Computed values

At the rev-vdW-DF2 level, an individual aluminum adatom on the surface of monolayer 1T-HfSe2 (remark: the same calculation in r2SCAN+rVV10 missed its lab check on metal adatoms) shows an E_ad, free-atom reference (negative for exothermic adsorption) of -2.431 eV.
At the RPBE//r2SCAN+rVV10 level, the reaction O-AlMe2* + H2O → O-AlMe(OH)* + CH4 (co-reactant's ligand exchange; following O-H* + AlMe3 → O-AlMe2* + CH4; the grafted Al is bonded to one O and one OH of the surface) on monoclinic HfO2(-111) hydroxylated to 2.3 terminal OH/nm² and 2.3 bridging OH/nm² (computational cell spanning 1.31 nm^2) (remark: r2SCAN+rVV10 missed its lab check on barriers; a higher saddle may lie on the way; the barrier may be largely the molecule's release from another site) shows an energy barrier relative to the adsorbed reactants of 0.85 eV, a transition state energy E_TS referenced to the non-interacting reactants of 0.15 eV and a reverse barrier height measured from the adsorbed product state of 2.14 eV.
At the optB86b-vdW on r2SCAN geometries level, vacancy-mediated migration of zinc in hexagonal VN (vanadium(III) nitride) (space group P-6m2) (V-site substitutional–vacancy pair, vacancy also on the V site) (remark: the same calculation in r2SCAN missed its lab check; a structure wasn't relaxed in its final electronic state) shows an activation energy of diffusion at a fixed vacancy concentration of 2.15 eV.
At the RPBE//rev-vdW-DF2 level, SiH2Cl2(ads) → SiH2Cl(ads) + Cl(ads) on C54 TiSi2(111) (Si termination, CH3CH(CH3)O precoverage 4.4 nm⁻²) (periodic surface cell of 1.36 square nanometres) (remark: the layer has a lower arrangement that the search missed; the surface itself rearranges; counts from the reactant's rearranged layer; the top may be too high, as its layer is in a higher form than the reactant's; the search may have missed a lower arrangement of the layer; getting through the layer probably has a higher barrier; it binds differently on the clean surface; the clean surface's value is doubtful) shows a transition-state destabilization relative to the clean surface, both energies referenced to the gas (positive = less stable) of 1.99 eV.
At the r2SCAN-D4//ωB97X-D3(BJ) level, the product complex of the gas-phase ligand exchange Ta((CH3)3CN)(N(CH3)2)3 + Al(CH3)3 → Ta((CH3)3CN)(N(CH3)2)2(CH3) + Al(N(CH3)2)(CH3)2 (singlet state) (remark: not checked against measurements) shows a H_rel (298 K, separated reactants as zero) of -163.6 kJ mol⁻¹.
At the DD-PBE0 on HSE06 geometries level, a pair made of an aluminum-for-zirconium substitution and an yttrium-for-zirconium substitution (Al_Zr–Y_Zr) in m-zirconium oxide (charge -1, spin 1/2, about C1 symmetry, nucleus: Zr with 7 O at 2.05 to 2.28 Å, 6.76 Å from the atom with the most spin) (remark: this charge is never the stable one) shows a quadrupole interaction constant eQV_zz/h for zirconium-91 of -23.9 MHz and an atomic spin population (Voronoi partitioning) of 0.000 electrons.
At the B2GP-PLYP-D3(BJ)//ωB97X-D3(BJ) level, the gas-phase ion-pair formation e⁻ + Cr(CO)4(N2) → Cr(CO)3(N2)⁻ + CO⁺ + e⁻ (remark: not checked against measurements; the double hybrid and the other functionals disagree; spin-contaminated) shows a thermochemical threshold at 0 K of 15.34 eV.
At the DFT (PBEsol) level, the band of the twist of CH2 bonded to C and N (mixed with the wag of CH2 bonded to C and N; one mode per cell) at the reacting site after the step O-H* + (O)2Hf(NEtMe)2* → (O)3Hf(NEtMe)* + HNEtMe (earlier: Hf(NEtMe)4 binds at O-H and loses NEtMe as HNEtMe, then the grafted group loses NEtMe as HNEtMe to another O-H) on a-SiO2 terminated by OH at an areal density of 4.1 nm⁻² (slab model with a cell area of 1.5 nm²) (remark: such values missed their lab check in r2SCAN+rVV10; one small patch, and a learned potential made the glass; the product may have lower forms) shows a band position (harmonic approximation) of 1283 cm-1.
At the r2SCAN+rVV10 level, the reaction Cl(g) → Cl(surface) on initially unpassivated silicon (111), 2×2 adatom model with rest atoms, after adsorbing 10.4 chlorine atoms per nm² (in-plane supercell area: 1.53 nm2) (remark: this method missed its lab check on metals; a rebuilt layer, which a real surface needn't reach) shows a mean energy of reaction for building up this coverage from zero of -3.82 eV.
At the r2SCAN meta-GGA level, an In atom (bonded to 5 O; to 6 O without the defect; 2.36 Å from the defect) at an O vacancy (charge 0; the missing O was bonded to 4 In; nearest metals In at 1.4 Å, In at 2.0 Å, In at 2.4 Å, In at 2.8 Å and Zn at 3.7 Å) in amorphous In-Zn oxide (In:Zn = 2:1) (remark: not checked against measurements; a learned potential made the glass; with the core hole its sign may differ) shows an initial-state indium 1s core-electron binding energy minus its mean value in the film without defects of 0.40 eV and a ΔE_B(In 1s, initial state) with respect to the same site in the defect-free cell of 0.37 eV.
According to transition-state theory with Eckart tunneling on ωB97M-V//ωB97X-D3(BJ), the gas-phase protolysis GaF3 + CH3C(O)OH → Ga(CH3C(O)O)F2 + HF (remark: this method missed its lab check on rates; in ωB97M-V at 300 °C it's limited by collisions, so only an upper bound; overstated, as the saddle lies below the reactants) has a log10(k_∞/cm³ molecule⁻¹ s⁻¹) at 100 °C of -9.5, a log10(k_∞/cm³ molecule⁻¹ s⁻¹) at 200 °C of -9.4, a log10(k_∞/cm³ molecule⁻¹ s⁻¹) at 300 °C of -9.4 and a log10(k_∞/cm³ molecule⁻¹ s⁻¹) at 400 °C of -9.4.
At the rev-vdW-DF2 level, an OH adlayer on the Al/Cu-terminated (101) surface of θ-CuAl2 (periodic surface cell of 1.41 square nanometres) (remark: not checked against measurements; the surface itself rearranges; lies above a mixture of thinner and denser layers in rev-vdW-DF2) shows an adsorbate formation energy averaged over the layer, 2.1 nm⁻², with chemical potentials set by H2O(g) and H2(g) of -1.25 eV, an adsorbate formation energy averaged over the layer, 4.3 nm⁻², with chemical potentials set by H2O(g) and H2(g) of -1.27 eV and an adsorbate formation energy averaged over the layer, 6.4 nm⁻², with chemical potentials set by H2O(g) and H2(g) of -1.30 eV.
According to LAK on r2SCAN geometries, an O atom (bonded to 2 Ga and 1 Zn; 2.88 Å from the defect) at an O vacancy holding one H (charge -1; as H on metal; the missing O was bonded to 2 Ga and 1 Zn; nearest metals Ga at 1.6 Å, Zn at 1.7 Å, Ga at 1.9 Å, Ga at 2.9 Å and Zn at 3.4 Å) in amorphous indium gallium zinc oxide with an atomic ratio of In:Ga:Zn = 1:3:2 (remark: such values missed their lab check; a learned potential made the glass; it may ionize in a larger cell; metals trap two of the electrons, and in HSE06 such forms are almost never as stable as charge +1) has a ¹⁷O C_Q of 5.58 MHz.
According to LAK on r2SCAN geometries, the nearest metal to an H on metal at interstitial H (charge -1) in amorphous ternary oxide containing gallium and zinc in a mole ratio of 1 to 2 (remark: such values missed their lab check; a learned potential made the glass; some sites include a lasting rearrangement of the glass; most sites probably have a lower form) has a mean abs(C_Q) of ⁷¹Ga for 7 sites with Ga as that atom of 22.2 MHz, an absolute ⁷¹Ga C_Q (lowest of 7 sites where that metal is Ga) of 7.3 MHz, a highest gallium-71 quadrupolar coupling magnitude C_Q across 7 sites where the atom is gallium of 32.8 MHz and a site-to-site variation (1σ) in the magnitude of the ⁷¹Ga nuclear quadrupole coupling constant C_Q among 7 gallium sites of 10.2 MHz.
At the PBE0-D3(BJ)//ωB97X-D3(BJ) level, the gas-phase conversion of SiH2ClNH2 to SiH2(NH2)2 via protonolysis by NH3 with release of HCl shows an enthalpy change of the reaction at 298 K of 46.8 kJ mol⁻¹.
According to r2SCAN meta-GGA, a pair made of a zinc-for-aluminum substitution and an aluminum vacancy (Zn_Al–V_Al) in AlN (aluminium nitride) (lowest-energy configuration for each charge state) (remark: the pair may not be bound; not checked against measurements) has a lowest principal value of the force dipole tensor at defect charge q = -2, Fermi level at the top of the valence band (positive when it dilates the crystal) of -3.8 eV, a middle principal elastic dipole moment at charge -2, Fermi level at VBM (sign convention: positive expands the crystal) of 17.4 eV and a largest principal value of the elastic dipole tensor in charge state -2 with the Fermi level at the VBM (positive for lattice expansion) of 20.8 eV.
According to PBEsol ΔSCF on r2SCAN+rVV10 geometries, a C atom (in CH3; bonded to 3 H, and to Zn of the surface) of reacted AlMe3 (split into C2H6Al (on O) and CH3 (on Zn)) on hydroxylated wurtzite ZnO(0001), with 5.6 bridging OH per nm² (coverage 0.92 per nm²) (remark: its lab check passed, but had no case like this; the slab has an unscreened polarization field; the slab's own field lowers the top's lines by roughly 0.2 eV against the substrate's; other products may be lower) has an E_B(C 1s) (adsorbate-free surface E_vac = 0, calibrated to one experimental line) of 286.56 eV.
At the LAK on r2SCAN geometries level, a Ga atom (bonded to 4 O; 2.99 Å from the defect) at an O vacancy (charge 0; the missing O was bonded to 2 In and 1 Ga; nearest metals In at 1.5 Å, Ga at 1.7 Å, Zn at 2.5 Å, In at 2.7 Å and Ga at 3.0 Å) in a-InGaZnO4 at a low density of 4.75 g/cm³ (remark: such values missed their lab check; a learned potential made the glass; includes a lasting rearrangement of the glass) shows a ⁷¹Ga quadrupolar coupling constant C_Q of 11.9 MHz.
According to ωB97M-V//r2SCAN+rVV10, the reaction CH3* + H* → CH4(g) (recombinative desorption) at two bonded surface atoms (Ga-CH3 and Bi-H) on otherwise unpassivated GaAs(110) surface (1.35 nm² simulation cell) (remark: r2SCAN+rVV10 missed its lab check on barriers) has a ΔE‡ of 1.17 eV and a reverse reaction barrier relative to the adsorbed product state of 2.10 eV.
At the r2SCAN meta-GGA level, cubic Al3Sc (scandium trialuminide) (space group Pm-3m) (L1_2, 2 GPa constant triaxial tension, additional tensile load along [100], other stress components relaxed, stress and strain referenced to the state under hydrostatic tension) (remark: past the first instability in r2SCAN) shows a lateral strain ε_lat normal to the plane containing the load axis and [010] at 27.5% longitudinal tensile strain of -2.9 %, a lateral strain ε_lat normal to the plane containing the load axis and [010] at 30% longitudinal tensile strain of -3.0 %, a lateral strain ε_lat normal to the plane containing the load axis and [010] at 32.5% longitudinal tensile strain of -3.2 % and a lateral strain ε_lat normal to the plane containing the load axis and [010] at 35% longitudinal tensile strain of -3.5 %.
At the r2SCAN meta-GGA level, InGaZnO4 (R3m) with Ce on 11.1% of the In sites (1.4×10²¹ cm⁻³) (crystal with Ga and Zn in separate layers, periodic array of neutral dopants, at the undoped r2SCAN lattice, no spin-orbit coupling) (remark: not checked against measurements; dopant states pin the Fermi level, so the carrier count is an estimate) shows an electron–dopant scattering potential (rms matrix element × cell volume) for states 0.73 Å⁻¹ apart and 1.51 eV from the band edge of 31 eV Å³.
According to PBEsol ΔSCF on r2SCAN+rVV10 geometries, a C atom (in C8H10O2Ru; bonded to 3 H and C; one of 2 alike) of the adsorbed product of the step Ru(dmbd)(CO)3 → Ru(dmbd)(CO)2* + CO* (dmbd = 2,3-dimethylbutadiene) on bare W(110) (coverage 0.88 per nm²) (remark: not checked against measurements; the product may have lower forms) has a core-level C 1s binding-energy shift (relative to C bonded to 3 H and C in gaseous Ru(dmbd)(CO)3, after adding the adsorbate-free surface's work function) of -1.48 eV.
According to HSE06 on r2SCAN+rVV10 geometries, Al,Ta co-doped antipolar orthorhombic Pbca ZrO2 with 6.25% Al and 6.25% Ta on the cation sites (in-plane lattice fixed to the polar phase's (001) plane at +2% biaxial strain, most stable orientation of this phase, one Zr28Al2Ta2O64 special quasirandom structure) (remark: not checked against measurements) has an energy relative to the monoclinic film of 119.6 meV per formula unit.
At the BEEF-vdW on rev-vdW-DF2 geometries level, an ordered monolayer of the thiol C10H5F17S (R-SH → RS* + ½ H2, R = 1H,1H,2H,2H-perfluorodecyl) on bare Ir(111) (2.24 molecules per nm², 1 per cell) (remark: this kind of calculation missed its lab check; such changes were mostly too negative) shows a ΔΦ of -0.37 eV.